Simulation summary

PBE0-D3(BJ) run on gas-phase reaction WOCl4(OH2) → WOCl4 + H2O finished: W-O distance to the leaving ligand in the reactant = 2.420 Å, total Wiberg-Mayer bond order to the leaving ligand = 0.18, relaxed force constant of the bond that breaks = 52 N/m, Bader charge on the leaving ligand in the reactant = 0.04 e, electronic dissociation energy to unrelaxed fragments = 75 kJ/mol
PBE0-D3(BJ) run on the gas-phase reaction WCl5(OtBu) → WCl5 + OtBu finished: W-O distance to the leaving ligand in the reactant = 1.788 Å, total Wiberg-Mayer bond order to the leaving ligand = 1.22, relaxed force constant of the bond that breaks = 554 N/m, Bader charge on the leaving ligand in the reactant = -0.29 e, electronic dissociation energy to unrelaxed fragments = 416 kJ/mol